DFT results

compound & case & functional & remark & smallest-magnitude principal value of the ²⁹Si hyperfine tensor [MHz] & ²⁹Si A-tensor principal component of second-largest magnitude [MHz] & ²⁹Si A-tensor eigenvalue of greatest magnitude [MHz] \\
\hline
c-Si & complex of a C substitutional and a Zn substitutional (C_Si–Zn_Si), charge -1, spin 1/2, about Cs symmetry, nucleus: Si with 4 Si at 2.36 to 2.37 Å, 3.88 Å from the atom with the most spin, mean of 2 alike & HSE06 & the isotropic part lacks core polarization & -5.43 & -5.52 & -12.6 \\